| Formula | Case | Method | Remark | ΔEB(Ti 2p3/2) relative to the substrate line [eV] | Ti 2p3/2 core-level shift from the substrate line (final-state part only) [eV] |
|---|---|---|---|---|---|
| bare anatase TiO2(101) | surface Ti atom (bonded to 5 O, and to N of the adsorbate; 0.7 Å below the adsorbate-free surface's top heavy atom; one of 2 alike) beside intact adsorbed SiMe2(NMe2)2, coverage 0.86 per nm² | r2SCAN ΔSCF on r2SCAN+rVV10 geometries | its lab check passed, but had no case like this; less sure, as electrons probably drifted into a level that the hole pulls down; less sure for a transition metal in a compound | -0.11 | 0.01 |